Simulation summary

We ran revPBE on Na2Mg(CO3)2 (space group R-3) and found that its calculated band gap is 4.52 eV.
When stibnite Sb2S3 (space group #62) is calculated with vdW-DF-cx, the energy of formation is -0.32 eV/atom. Experiment gives it a formation enthalpy of -36 kcal/mol, or -0.312 eV/atom (298 K).
When MoOCl2 (space group C2/m) is calculated with GGA-PBE, the volume is 22.7 Å³/atom.
We ran SCAN on calcite-type VBO3 (space group R-3c) and found that its spin moment of V is 1.59 μB.
We ran B3LYP on TiAu2 (space group I4/mmm) (remark: in its own antiferromagnetic order) and found that its net moment is 0.00 μB/atom.
When β1-Ni3Si is calculated with vdW-DF2, the bulk modulus is 168 GPa.
We ran RPBE on YFe3 (space group R-3m) and found that its lattice constant a is 5.187 Å and its lattice constant c is 24.584 Å. In experiments on it, a = 5.133, c = 24.6 Å (PuNi3 type).
When Al2Fe3Si4 (space group #63) is calculated with r2SCAN+rVV10, the spin moment of Fe is 0.00 μB.